Within r2SCAN ΔSCF on r2SCAN+rVV10 geometries, a surface Si atom (bonded to 4 Si, and to O of the adsorbate; level with the adsorbate-free surface's top heavy atom) beside intact adsorbed MeOH on bare Si(111), with adatoms and rest atoms (2×2) (coverage 0.65 per nm²) (remark: the real surface's full reconstruction is left out) is found to have a binding energy Eb of the silicon 2p3/2 level with respect to the vacuum level of the surface without adsorbates (calibrated to one measured line) of 105.23 eV, a Si 2p3/2 core-level shift with respect to the substrate line of 1.15 eV, a Si 2p3/2 initial-state shift vs. the substrate line of 1.27 eV and a Si 2p3/2 core-level shift from the substrate line (final-state part only) of -0.12 eV. The band of the C-H stretch of CH bonded to two C and two W (mixed with the C-H stretch of CH bonded to two C and W; one mode per cell) at the reacting site after the step aniline → NHPh* + H* (aniline dissociates at a bond to H) on bare W(110) (1.1 nm² cell) was studied in rev-vdW-DF2 (remark: the product may have lower forms), where its average length of the stretching bonds equals 1.101 Å. Within harmonic transition-state theory on optB88-vdW//rev-vdW-DF2, the elementary step Ti(CH3)Cl3* + SiH3* → Ti(CH3)Cl2* + SiH3Cl* on Si/Ti-terminated Ti5Si3(0001) (remark: the same calculation in rev-vdW-DF2 missed its lab check on barriers; the program warned about an electronic state; a lower minimum lies just before the saddle; no saddle was found on the path) is found to have a log10 of the forward rate constant in s⁻¹ at 200 °C, per site at unit coverages of 2.5, a log10 of the forward rate constant in s⁻¹ at 300 °C, per site at unit coverages of 4.6 and a log10 of the forward rate constant in s⁻¹ at 400 °C, per site at unit coverages of 6.1. Within TASK, a •N≡Si2Ga dangling bond with an added F, near the interface of Si3N4 on polar-face Al0.25Ga0.75N (1.4 Å into amorphous Si3N4 from interface 1 (metal-polar Al0.25Ga0.75N(0001)/Si3N4)) (remark: one site in one model; shallow levels aren't counted; a lower structure may be missing; the passivant doesn't stay bonded at the defect; the defect moves or rebonds away from this site; the carrier is trapped on other atoms nearby) is found to have a stable charge state at the VBM of Al0.25Ga0.75N of 1 e and a charge state with the lowest formation energy for EF at the CBM of Al0.25Ga0.75N of -2 e.